Simulation summary

bare Co(0001), surface Co atom (bonded to 9 Co, and to C and Al of the adsorbate; 0.1 Å above the adsorbate-free surface's top heavy atom) beside the adsorbed product of the step AlMe* → Al* + Me* (earlier: AlMe3 monomer dissociates at its bond to Me, then the fragment gives Me to the face), coverage 1.19 per nm² / RPBE ΔSCF on r2SCAN+rVV10 geometries (remark: its lab check passed, but had no case like this; its calibration, in a metal, may not carry over; the product may have lower forms; about the mean of a spin-split line) / Co 2p3/2 core-level binding energy relative to E_F (calibrated against one experimental peak): 778.10 eV